Computed values

According to DFT (PBE), the (110) facet of NiCoPtAl3 (P4mm, tetragonal) (6.1-Å-thick slab) has a DOS near EF (about ±0.2 eV) of 0.609 states/eV per atom.

According to DFT-LDA, the (10-10) facet of hcp Y (P63/mmc, hexagonal) (18.7-Å-thick slab) has a DOS near EF (about ±0.2 eV) of 1.992 states/eV per atom.

According to DFT (PBE), the (100) facet of Z phase (NbCrN) (6.0-Å-thick slab) (remark: doubtful) has a DOS near EF (about ±0.2 eV) of 0.818 states/eV per atom.

According to DFT-LDA, the (100) surface of WAl2 (Cmmm) (5.5 Å film) has a DOS near EF (about ±0.2 eV) of 0.800 states/eV per atom.

At the PBE+D3(BJ) level, 1T-TiSe2 (P-3m1, trigonal) shows a DOS near EF (about ±0.2 eV) of 0.310 states/eV per atom and a mean Fermi velocity ⟨vF⟩ of 4.200 10⁵ m/s.

According to DFT (PBEsol), the (11-20) facet of MoN (P63/mmc, hexagonal) (5.7-Å-thick slab) has a DOS near EF (about ±0.2 eV) of 0.570 states/eV per atom.

According to DFT (PBE), the (110) facet of HfWTe8 (P422, tetragonal) (14.0-Å-thick slab) has a DOS near EF (about ±0.2 eV) of 0.347 states/eV per atom.

According to WC, FeNiSi4 (R-3m) has a DOS near EF (about ±0.2 eV) of 0.429 states/eV per atom.

According to DFT (PBEsol), the (11-20) facet of NbGeCSi (P3m1, trigonal) (7.3-Å-thick slab) (remark: doubtful) has a DOS near EF (about ±0.2 eV) of 0.349 states/eV per atom.

At the LDA (VWN) level, the (101) facet of epsilon-TiH2 (7.6-Å-thick slab) shows a DOS near EF (about ±0.2 eV) of 0.597 states/eV per atom.

At the PBE+D2 level, the (100) facet of InAl6 (C2/m, monoclinic) (4.7-Å-thick slab) shows a DOS near EF (about ±0.2 eV) of 0.435 states/eV per atom.

At the r2SCAN meta-GGA level, the (11-20) surface of CSi3 (P3m1) (5.1 Å film) shows a DOS near EF (about ±0.2 eV) of 0.449 states/eV per atom.

According to DFT-LDA, L12 Pd3Fe has a DOS near EF (about ±0.2 eV) of 0.946 states/eV per atom, a DOS spin polarization near EF of -47.85 % and a largest local spin magnetic moment μ_spin of 3.248 μB. As measured, it has an ordered moment of 2.86 μB (Cu3Au type, for Fe).

At the optB86b-vdW level, a (110)-oriented film of PdZnAl (≈8 Å thick, Zn → Hg substitution at the outermost Zn sites) shows a DOS near EF (about ±0.2 eV) of 0.458 states/eV per atom.

According to LDA (VWN), the (111) facet of CaF2-type NiSi2 (12.6-Å-thick slab) has a DOS near EF (about ±0.2 eV) of 0.331 states/eV per atom.

At the RPBE level, the (0001) facet of hexagonal Ni3Sn (8.4-Å-thick slab) (remark: doubtful) shows a DOS near EF (about ±0.2 eV) of 0.914 states/eV per atom.